First-principles data

According to HSE, a neutral Vac$_{\mathrm{Ba}}$ center in AsAu$_3$Ba$_2$Sn$_4$ in P-4m2 (30-atom cell, from the pure elements) (remark: doubtful: it includes the strain energy of another functional's geometry) has a formation energy of 3.67 eV.
According to HSE, a Ge$_{\mathrm{Si}}$ center in Cu$_2$HgS$_3$SiTe in Cm (1 in 4) has a calculated widest band gap in the vicinity of the Fermi level of 1.168 eV and a calculated E$_{LUMO}$ − E$_{HOMO}$ of 1.168 eV.
According to MACE-MPA-0 (machine-learned potential), MgCd2Hg2O5 in C2/m has a Voigt–Reuss–Hill shear modulus of 30.89 GPa, a polycrystalline Young's modulus (Hill) of 84.43 GPa, a Γ-point frequency of the computational cell's topmost phonon branch of 385.5 cm-1, a ν (Hill average) of 0.366, a v$_L$ (polycrystal) of 4.061 km/s and a polycrystalline transverse sound velocity of 1.864 km/s.
At the rMGGAC level, Al$_3$HfPt$_3$Zr$_2$ in Amm2 (remark: doubtful: the cells may differ in a second way, such as a distortion that only some of them made, so their differences needn't come from the stated change) shows an optical reflectivity at a wavelength of 589 nm of 53.16 %, a refractive index at a wavelength of 589 nm of 3.395, an optical constant k at λ = 589 nm of 3.111, a refractive index at a wavelength of 193 nm of 1.812 and an optical constant k at λ = 193 nm of 2.078.